A (001)-oriented slab of chromium dioxide (CrO₂) (roughly 7 Å in thickness, outermost O sites occupied by Se) was studied in DFT-PBE, where its WF equals 4.85 eV.